Calculated properties

With HSE06, we obtain for La substituting for Sr in Sr2CoNbO6 [Fm-3m] (1 in 8) a largest local magnetic moment (spin contribution) of 2.317 Bohr magnetons.
With LDA, we obtain for MgLa3Ce3Sn [P-4m2] a largest local magnetic moment (spin contribution) of 0.618 Bohr magnetons.
Calculations on the neutral S self-interstitial (S(i)) in ZrMo3S5Te3 [P3m1] (supercell size: 36 atoms) with HSEsol yield a largest local magnetic moment (spin contribution) of 0.290 Bohr magnetons.
Calculations on the (11-20) surface of BaRhBiO6 [P312] (10.8 Å film) with r²SCAN yield a largest local magnetic moment (spin contribution) of 0.697 Bohr magnetons.